Simulation summary

According to DFT (r2SCAN), Hf5Zr2N2 [C2/m] has an a-axis length of 10.27 angstrom, a b-axis length of 4.437 angstrom and a cell length c of 7.255 angstrom.

According to DFT (r2SCAN), tin on the antimony site in double perovskite Ca2ScSbO6 (substitution level 1/4) has an a-axis length of 5.502 angstrom, a b-axis length of 5.662 angstrom, a cell length c of 9.624 angstrom, a mean dopant-site bond length (CN = 6) of 2.050 angstrom and a per-atom volume change ΔV/V0 of 0.802 %.

According to DFT (r2SCAN), sodium on the tantalum site (3-fold site) in hexagonal perovskite Ba5Ta4O15 (substitution level 1/4) has an a-axis length of 5.821 angstrom, a cell length c of 12.16 angstrom, a mean dopant-site bond length (CN = 3) of 2.299 angstrom and a per-atom volume change ΔV/V0 of 3.334 %.

At the hybrid DFT (HSE06) level, titanium on the yttrium site (site 2 of 2) in Y2ZnO4 [C2/m] (substitution level 1/8) shows an a-axis length of 13.25 angstrom, a b-axis length of 3.549 angstrom, a cell length c of 9.610 angstrom, a mean dopant-site bond length (CN = 7) of 2.279 angstrom and a per-atom volume change ΔV/V0 of -2.665 %.

According to DFT (r2SCAN), ordered ZnS0.5Se0.5 [P1] has an a-axis length of 3.904 angstrom, a b-axis length of 3.904 angstrom and a cell length c of 19.33 angstrom.

At the DFT (r2SCAN) level, Ti substituting for In in InGaAlN3 [P63mc] (1 in 8) shows an a-axis length of 3.255 angstrom, a cell length c of 16.10 angstrom, a mean dopant-site bond length (CN = 4) of 1.939 angstrom and a per-atom volume change ΔV/V0 of -0.677 %.

At the DFT (r2SCAN) level, P substituting for N (6-fold site) in Mg3N2 [P63/mmc] (1 in 28) shows an a-axis length of 3.485 angstrom, a cell length c of 12.13 angstrom, a mean dopant-site bond length (CN = 6) of 2.471 angstrom and a per-atom volume change ΔV/V0 of 1.983 %.

According to DFT (r2SCAN), Mg substituting for Co in Ta2Co [I4/mcm] (1 in 8) has an a-axis length of 6.142 angstrom, a cell length c of 4.983 angstrom, a mean dopant-site bond length (CN = 10) of 2.689 angstrom and a per-atom volume change ΔV/V0 of 2.432 %.

According to DFT (r2SCAN), selenium on the tellurium site (site 5 of 7) in Cd5Zn2Te7 [R3m] (substitution level 1/21) has an a-axis length of 4.527 angstrom, a cell length c of 78.06 angstrom, a mean dopant-site bond length (CN = 4) of 2.672 angstrom and a per-atom volume change ΔV/V0 of -0.944 %.

At the DFT-PBEsol level, a thin (100)-oriented layer of Ta2WMn (thickness ≈ 9 Å, indexed as {110} in the underlying cubic cell) shows an a-axis length of 3.123 angstrom, a b-axis length of 8.800 angstrom, an average nearest-neighbor distance of 2.623 angstrom and a geometric thickness (center to center of the outermost atoms) of 6.678 angstrom.

According to DFT (r2SCAN), Au [R-3m] has an a-axis length of 2.890 angstrom, a cell length c of 21.85 angstrom, a density of 18.63 g cm⁻³, an average nearest-neighbor distance of 2.890 angstrom and a minimum distance between any two atoms of 2.890 angstrom. Measurements on Au (native gold, Fm-3m) find a density of 19.3 g/cm³.

According to DFT (r2SCAN), gallium on the silicon site in tetragonal SiS2 [I-42d] (substitution level 1/8) has an a-axis length of 5.489 angstrom, a cell length c of 8.914 angstrom, a mean dopant-site bond length (CN = 4) of 2.276 angstrom and a per-atom volume change ΔV/V0 of 0.125 %.

According to DFT (r2SCAN), HfGeSe4 [I41/a] has an a-axis length of 6.262 angstrom, a cell length c of 13.92 angstrom, a density of 6.899 g cm⁻³, an average nearest-neighbor distance of 2.480 angstrom and an average distance from Hf to its 8 nearest neighbors of 2.795 angstrom.

According to DFT (r2SCAN), Sr2ScBiO6 [R-3] has an a-axis length of 5.833 angstrom and a cell length c of 14.09 angstrom.

At the DFT (r2SCAN) level, indium on the gold site in auricupride (AuCu3) (substitution level 1/8) shows an a-axis length of 3.746 angstrom, a mean dopant-site bond length (CN = 12) of 2.671 angstrom and a per-atom volume change ΔV/V0 of 0.731 %.

At the DFT (r2SCAN) level, mercury on the aluminum site (8-fold site) in Ca3Ag2Al9 [C2/m] (substitution level 1/18) shows an a-axis length of 13.57 angstrom, a b-axis length of 9.963 angstrom, a cell length c of 4.431 angstrom, a mean dopant-site bond length (CN = 8) of 2.922 angstrom and a per-atom volume change ΔV/V0 of 1.041 %.

At the DFT-PBEsol level, In3Se4 [P-43m] shows an a-axis length of 5.951 angstrom.

At the DFT-PBEsol level, zinc on the gallium site in Ti6Ga2C [Fm-3m] (substitution level 1/8) shows an a-axis length of 8.102 angstrom, a mean dopant-site bond length (CN = 12) of 2.870 angstrom and a per-atom volume change ΔV/V0 of -0.001 %.

According to DFT (r2SCAN), silver on the ruthenium site (site 1 of 3) in tetragonal Ru2Ge3 (dopant: Ag, 12.5%) has an a-axis length of 5.811 angstrom, a cell length c of 9.291 angstrom, a mean dopant-site bond length (CN = 6) of 2.585 angstrom and a per-atom volume change ΔV/V0 of 2.801 %.

According to hybrid DFT (HSE06), ordered Cd0.5Hg0.5Se0.5Te0.5 [Pmc21] has an a-axis length of 4.504 angstrom, a b-axis length of 7.774 angstrom, a cell length c of 7.361 angstrom, a density of 6.695 g cm⁻³, an average nearest-neighbor distance of 2.716 angstrom and a minimum distance between any two atoms of 2.680 angstrom.

According to DFT (r2SCAN), FrAsH [C2/m] has an a-axis length of 12.37 angstrom, a b-axis length of 5.808 angstrom and a cell length c of 5.218 angstrom.

At the DFT (r2SCAN) level, La2Ni3CuAs4 [P-4m2] shows an a-axis length of 4.273 angstrom and a cell length c of 9.475 angstrom.

According to DFT (r2SCAN), MnPtCu2 [I-4m2] has an a-axis length of 3.785 angstrom and a cell length c of 7.359 angstrom.

At the hybrid DFT (HSE06) level, LiGaO2 [I-42d] shows an a-axis length of 4.459 angstrom, a cell length c of 8.671 angstrom, a density of 4.187 g cm⁻³, an average nearest-neighbor distance of 1.883 angstrom and a minimum distance between any two atoms of 1.851 angstrom. Experimentally, LiGaO2 (orthorhombic, class 2mm, Pna21) has a density of 4.19 g/cm³.